DFT results

At the PET-OMat-S (machine-learned potential) level, GaAlZnSeTe3 (P1, No. 1) shows a polycrystalline transverse sound velocity of 1.996 km s⁻¹ and a ΘD (elastic) of 211.9 K. At the GGA-PBEsol level, AlGaMgSeS2Te (P1, No. 1) shows a polycrystalline transverse sound velocity of 2.252 km s⁻¹ and a ΘD (elastic) of 255.7 K. At the r²SCAN level, Sr2Ca2MgIn3 (R3m) shows a polycrystalline transverse sound velocity of 2.198 km s⁻¹ and a ΘD (elastic) of 230.2 K. At the MACE-MPA-0 (machine-learned potential) level, ordered Sr3Si0.5Ge0.5N3 (R3, No. 146) shows a polycrystalline transverse sound velocity of 2.885 km s⁻¹ and a ΘD (elastic) of 358.6 K. At the GGA-PBEsol level, Ca4SnGeTe6 (C2/m) shows a polycrystalline transverse sound velocity of 2.248 km s⁻¹ and a ΘD (elastic) of 237.9 K. At the MACE-MPA-0 (machine-learned potential) level, Cr7MnW4Ge2Si2 (Fmm2, No. 42) shows a polycrystalline transverse sound velocity of 2.754 km s⁻¹ and a ΘD (elastic) of 387.8 K. According to GGA-PBEsol, MgCa4Te4S (Immm, No. 71) has a polycrystalline transverse sound velocity of 2.548 km s⁻¹ and a ΘD (elastic) of 275.4 K. According to MACE-MPA-0 (machine-learned potential), Sn2WTa5 (P-4m2, No. 115) has a polycrystalline transverse sound velocity of 2.178 km s⁻¹ and a ΘD (elastic) of 276.9 K. According to PET-OMat-S (machine-learned potential), GaInCdSiAs4 (I-4, No. 82) has a polycrystalline transverse sound velocity of 2.458 km s⁻¹ and a ΘD (elastic) of 275.8 K. According to PET-OMat-S (machine-learned potential), CaTi2In3Ga (Fmm2) has a polycrystalline transverse sound velocity of 2.387 km s⁻¹ and a ΘD (elastic) of 284.9 K. According to MACE-MPA-0 (machine-learned potential), ordered Sc4Se1.5S1.5 (C2/m, No. 12) has a polycrystalline transverse sound velocity of 3.148 km s⁻¹ and a ΘD (elastic) of 379.9 K. According to GGA-PBEsol, Ni5Co (P-6m2, No. 187) has a polycrystalline transverse sound velocity of 3.203 km s⁻¹ and a ΘD (elastic) of 489.1 K. According to GGA-PBEsol, Ni3CoFe (I4mm, No. 107) has a polycrystalline transverse sound velocity of 3.276 km s⁻¹ and a ΘD (elastic) of 497.3 K. At the MACE-MPA-0 (machine-learned potential) level, AgCuBaO2 (C2/c, No. 15) shows a polycrystalline transverse sound velocity of 1.595 km s⁻¹ and a ΘD (elastic) of 203.0 K. According to r²SCAN, Co2RbSe2 (I4/mmm, No. 139) (remark: doubtful: it relaxed to a cell whose proportions differ from the given one's by over 8%) has a polycrystalline transverse sound velocity of 2.120 km s⁻¹ and a ΘD (elastic) of 250.3 K. According to EAM (force field), Ni2PtPdCo2Fe6 (Cm, No. 8) has a polycrystalline transverse sound velocity of 2.040 km s⁻¹ and a ΘD (elastic) of 300.3 K. At the r²SCAN level, AuCu5La2 (Amm2, No. 38) shows a polycrystalline transverse sound velocity of 1.649 km s⁻¹ and a ΘD (elastic) of 205.3 K. According to MACE-MPA-0 (machine-learned potential), Co3OsGa (Cm) has a polycrystalline transverse sound velocity of 2.651 km s⁻¹ and a ΘD (elastic) of 384.6 K. At the PET-OMat-S (machine-learned potential) level, ordered PtSe0.125S0.875 (P1, No. 1) shows a polycrystalline transverse sound velocity of 2.122 km s⁻¹ and a ΘD (elastic) of 271.5 K. According to r²SCAN, Pt5Te (C2/m) has a polycrystalline transverse sound velocity of 1.173 km s⁻¹ and a ΘD (elastic) of 156.4 K. According to MACE-MPA-0 (machine-learned potential), ordered Zn0.5Hg0.5Te0.125S0.125Se0.75 (Pm, No. 6) has a polycrystalline transverse sound velocity of 1.528 km s⁻¹ and a ΘD (elastic) of 169.6 K. At the r²SCAN level, Ir4Fe5 (I4/mmm, No. 139) (remark: not the ground state) shows a polycrystalline transverse sound velocity of 2.493 km s⁻¹ and a ΘD (elastic) of 351.6 K. According to PET-MAD-S 1.6 (machine-learned potential), HfZr2Tl6Ga3 (Fmmm) has a polycrystalline transverse sound velocity of 1.757 km s⁻¹ and a ΘD (elastic) of 209.4 K. At the r²SCAN level, GaB3P4 (Amm2, No. 38) shows a polycrystalline transverse sound velocity of 5.257 km s⁻¹ and a ΘD (elastic) of 710.8 K. At the PET-OMat-S (machine-learned potential) level, ordered RbCuMnTe0.5S1.5 (C2, No. 5) (remark: not the ground state) shows a polycrystalline transverse sound velocity of 1.635 km s⁻¹ and a ΘD (elastic) of 187.7 K. According to PET-MAD-S 1.6 (machine-learned potential), Zr4Hf2S3 (P-1, No. 2) has a polycrystalline transverse sound velocity of 2.950 km s⁻¹ and a ΘD (elastic) of 360.7 K. At the PET-OMat-S (machine-learned potential) level, Ir4Rh6Ni3Pt (P1) shows a polycrystalline transverse sound velocity of 2.933 km s⁻¹ and a ΘD (elastic) of 407.2 K. At the MACE-MPA-0 (machine-learned potential) level, Sr6SiGeO2 (Pmn21) shows a polycrystalline transverse sound velocity of 2.789 km s⁻¹ and a ΘD (elastic) of 311.3 K. At the PET-OMat-S (machine-learned potential) level, Ni2Pd2TiZrHfAs4 (Pm, No. 6) shows a polycrystalline transverse sound velocity of 2.565 km s⁻¹ and a ΘD (elastic) of 333.4 K. According to GGA-PBEsol, HgSbTeI (Cm) has a polycrystalline transverse sound velocity of 1.327 km s⁻¹ and a ΘD (elastic) of 134.9 K. At the r²SCAN level, ordered K2SiAs0.5P1.5 (Cm, No. 8) shows a polycrystalline transverse sound velocity of 2.439 km s⁻¹ and a ΘD (elastic) of 267.1 K. At the GGA-PBEsol level, HgZn3SSe3 (Cm) shows a polycrystalline transverse sound velocity of 2.039 km s⁻¹ and a ΘD (elastic) of 239.4 K.